DFT results

orthorhombic BaAg2TiS4 (No. 23) was studied in r2SCAN+SOC (remark: The undoped crystal's own electrons and holes change the coefficient by 10 μV/K or more up to 10¹⁸ per cm³ at 600 K and up to 10¹⁹ at 900 K, and the second set's often at heavier doping and lower temperature too. Those values hang on the gap, and on giving electrons and holes the same relaxation time. r2SCAN usually makes a gap too narrow. HSE06 gives these bands a gap of 1.25 eV), where its intrinsic thermopower at 300 K with a scattering rate proportional to the density of states equals 938 μV/K, its intrinsic thermopower at 600 K with a scattering rate proportional to the density of states equals 509 μV/K and its intrinsic thermopower at 900 K with a scattering rate proportional to the density of states equals 354 μV/K.
Ca3Bi2Te6 (R-3m) was studied in r2SCAN+rVV10, where its vib. free energy (50 K) equals 18 meV/atom, its vib. free energy (100 K) equals 11 meV/atom, its vib. free energy (200 K) equals -18 meV/atom, its vib. free energy (298 K) equals -59 meV/atom, its vib. free energy (600 K) equals -228 meV/atom and its vib. free energy (1000 K) equals -513 meV/atom.
Within r2SCAN+SOC, negative charge carriers (e⁻) in triclinic Na2S2O7 (disodium disulfate) (No. 2) is found to have a Seebeck coefficient S at T = 600 K and doping concentration 1e+18 cm⁻³ of -512 μV/K, a Seebeck coefficient S at T = 600 K and doping concentration 1e+19 cm⁻³ of -316 μV/K and a Seebeck coefficient S at T = 600 K and doping concentration 1e+20 cm⁻³ of -138 μV/K.
trigonal FeTi3S6 (No. 163) was studied in r2SCAN meta-GGA (remark: may be too low, without LO-TO splitting), where its highest lattice vibrational frequency equals 375 cm-1.
trigonal CaI2 (calcium diiodide) (No. 164) (at 300 kelvin) was studied in r2SCAN+rVV10, where its a-axis lattice thermal conductivity equals 3.0 W/m·K, its κ_lat (b axis) equals 3.0 W/m·K and its κ_lat (c axis) equals 0.71 W/m·K.
Holes in orthorhombic CaMgGeO4 (No. 62) was studied in HSE06+SOC, where its Seebeck coefficient S at T = 300 K and doping concentration 1e+18 cm⁻³ equals 710 μV/K, its Seebeck coefficient S at T = 300 K and doping concentration 1e+19 cm⁻³ equals 512 μV/K, its Seebeck coefficient S at T = 300 K and doping concentration 1e+20 cm⁻³ equals 317 μV/K and its Seebeck coefficient S at T = 300 K and doping concentration 1e+21 cm⁻³ equals 144 μV/K.
orthorhombic BaLaAgTe2S (No. 63) was studied in r2SCAN+rVV10, where its r.m.s. amplitude of vibration of silver parallel to the a axis at 298 K equals 0.141 angstrom, its root-mean-square displacement of silver atoms along b at 298 K equals 0.127 angstrom, its root-mean-square displacement of silver along the c axis at 298 K equals 0.114 angstrom, its r.m.s. amplitude of vibration of barium parallel to the a axis at 298 K equals 0.102 angstrom, its root-mean-square displacement of barium atoms along b at 298 K equals 0.108 angstrom and its root-mean-square displacement of barium along the c axis at 298 K equals 0.111 angstrom.
Within r2SCAN+SOC, holes in rhombohedral AuAlS2 (No. 166) is found to have a maximum S²σ/τ at 300 K for abs(S) ≥ 100 μV/K of 29 ×10¹⁰ W/(m K² s).
orthorhombic LaI3 (lanthanum(III) iodide) (No. 63) (at 300 kelvin) was studied in r2SCAN+rVV10, where its frequency ω at which the normalized cumulative κ_L reaches 50% equals 32 cm-1 and its frequency ω at which the normalized cumulative κ_L reaches 90% equals 94 cm-1.
rhombohedral Ca3GeN3 (No. 148) was studied in HSE06+SOC, where its intrinsic thermopower at 900 K with a scattering rate proportional to the density of states equals -654 μV/K.
Within HSE06+SOC, negative charge carriers (e⁻) in orthorhombic Ag2BO2F (No. 63) is found to have a Seebeck coefficient S at T = 300 K and doping concentration 1e+18 cm⁻³ of -463 μV/K, a Seebeck coefficient S at T = 300 K and doping concentration 1e+19 cm⁻³ of -268 μV/K, a Seebeck coefficient S at T = 300 K and doping concentration 1e+20 cm⁻³ of -102 μV/K and a Seebeck coefficient S at T = 300 K and doping concentration 1e+21 cm⁻³ of -24 μV/K.
Within HSE06+SOC, holes in monoclinic Sr2SiS4 (No. 11) is found to have a peak relaxation-time-normalized power factor at 300 K of 9.9 ×10¹⁰ W/(m K² s), a peak relaxation-time-normalized power factor at 600 K of 20 ×10¹⁰ W/(m K² s) and a peak relaxation-time-normalized power factor at 900 K of 30 ×10¹⁰ W/(m K² s).